Neutral interstitial Se in Cu2GaBSe4 (I-4) (32-atom cell, from the pure elements) was studied in MACE-MPA-0 (machine-learned potential), where its formation enthalpy equals 2.24 eV. Neutral Al on the P site (site 2 of 2) in Al5P2As3 (R3m) (70-atom cell) was studied in PBE, where its total magnetization of the cell equals 2 Bohr magnetons and its maximum local spin moment equals 0.239 Bohr magnetons. In the lab, CdS (P63mc) shows a band gap of 2.5 eV (298 K). Within HSE06@PBE, hexagonal cadmium(II) sulfide is found to have a calculated widest gap in the density of states around EF of 2.063 eV and a calculated occupied-unoccupied gap of 2.063 eV. Within PBEsol, neutral interstitial Nb in YScNb2O8 (P2) (24-atom cell) is found to have a total magnetization of the cell of 1 Bohr magnetons and a maximum local spin moment of 0.349 Bohr magnetons. the HfZrN2 (110) surface (P4/mmm) (9.1 Å film) was studied in PBE, where its near-Fermi-level density of states (DOS, window half-width ≈ 0.2 eV) equals 0.434 states/eV per atom. the HfSnS4 (010) surface (Pc) (12.6 Å film) was studied in AM05, where its E_vac − E_VBM equals 5.98 eV. Within PBE, a neutral Si monovacancy (site 1 of 3) in HfSi3O8 (P2) (24-atom cell) is found to have a mean radial shift ⟨Δr⟩ of the defect's first neighbours (negative if inward) of 0.155 Å and a max. displacement of host atoms of 0.335 Å. Al5GaN6 (P31m) was studied in PBEsol, where its mh* (harmonic average over directions) equals 0.639 m0, its G_VRH equals 117.5 GPa, its Hill-averaged Young's modulus equals 294.7 GPa, its elastic stiffness c11 equals 374.3 GPa and its elastic stiffness c12 equals 135.5 GPa. the PtNiSi2 (100) surface (Pmn21) (7.0 Å film) was studied in PBEsol, where its γ_surf equals 1.88 J/m². A neutral Mo vacancy (site 3 of 3) in NbMo3Se8 (Pmm2) (24-atom cell) was studied in r2SCAN, where its near-Fermi-level density of states (DOS, window half-width ≈ 0.4 eV) equals 0.588 states/eV per atom. Sc2Ga2SiO8 (C2/m) was studied in PBE (remark: doubtful: it includes the strain energy of another functional's geometry), where its ΔEf equals -2.54 eV/atom. the HInO2 (100) surface (Pmn21) (6.5 Å film) was studied in LDA, where its E_vac − E_VBM equals 7.03 eV. Within PBEsol, neutral interstitial As in In3As2Sb (I-4m2) (30-atom cell) is found to have a max. displacement of host atoms of 0.945 Å. Within PBEsol, neutral interstitial Mg in MgZnSSe (P3m1) (48-atom cell, from the pure elements) is found to have a formation enthalpy of 1.10 eV. the GeSiCSn (11-20) surface (P3m1) (7.5 Å film) was studied in PBE, where its γ_surf equals 0.76 J/m². the Cd3Se2Te (110) surface (Cmc21) (13.0 Å film) was studied in r2SCAN, where its conduction band minimum below the vacuum level equals 4.21 eV. Within PBEsol, a neutral Zr monovacancy in BZO (I4/mcm) (30-atom cell, from the pure elements) (remark: doubtful: it includes the strain energy of another functional's geometry) is found to have a formation enthalpy of 16.61 eV. the α-nickel monosulfide (11-20) surface (P63/mmc) (5.1 Å film) was studied in PBEsol, where its work function equals 5.19 eV. A Se atom occupying an As lattice site (site 2 of 2) in Ga5As4Bi (Cm) (1 in 12) was studied in PBEsol, where its calculated occupied-unoccupied gap equals 0.000 eV. Within WC, a neutral O interstitial in Na2AuSn (F-43m) (32-atom cell) is found to have a near-Fermi-level density of states (DOS, window half-width ≈ 0.4 eV) of 0.330 states/eV per atom. A two-dimensional crystal of SnPt2S6 (C2/m) (1 layer) was studied in rev-vdW-DF2, where its calculated min. direct gap equals 1.795 eV. Within PET-OMAD-S (machine-learned potential), neutral W on the Nb site in NbW4 (I4/mmm) (25-atom cell, Nb-rich) is found to have a formation enthalpy of 0.12 eV. Within optB88-vdW, TaNbAsP (Imm2) is found to have a near-Fermi-level density of states (DOS, window half-width ≈ 0.2 eV) of 0.148 states/eV per atom. Within PBE, SiGe7 (R3) is found to have an atomic volume of 21.5 Å³/atom. A two-dimensional crystal of PbSnO2 (P4mm) (2 layers) was studied in HSE06 (remark: doubtful), where its E_vac − E_VBM equals 6.01 eV. A two-dimensional crystal of BiAsSeTe2 (R3m) (2 layers) was studied in LDA (remark: doubtful), where its E_vac − E_VBM equals 5.19 eV. In4GaP5 (Imm2) was studied in PBEsol, where its atomic volume equals 24.3 Å³/atom. Within PBE, the LaAgO2 (11-20) surface (R-3m) (7.7 Å film) is found to have a conduction band minimum below the vacuum level of 1.85 eV. Pd4SnPbGe2 (Cc) was studied in PBE, where its near-Fermi-level density of states (DOS, window half-width ≈ 0.4 eV) equals 0.289 states/eV per atom. C substituting for N in Hf3N2O3 (Cmcm) (12.5% C) was studied in PBEsol, where its a equals 4.045 Å, its b-axis length equals 10.47 Å, its unit-cell edge length c equals 10.50 Å, its average distance from the dopant site to its 4 nearest neighbors equals 2.176 Å and its relative change in volume per atom equals 0.549 %. In experiments on V (bcc, Im-3m), the mean surface energy is 2.5 J/m². Within PBE, the bcc vanadium metal (110) surface (10.5 Å film) (remark: doubtful: it includes the strain energy of another functional's geometry) is found to have a γ_surf of 2.43 J/m². Cd4SeTe3 (Cm) was studied in PBE, where its a equals 17.08 Å, its b-axis length equals 4.614 Å, its unit-cell edge length c equals 7.975 Å, its ρ equals 5.447 g/cm³, its mean NN distance equals 2.783 Å and its lattice parameter β (conventional cell) equals 117.8 °.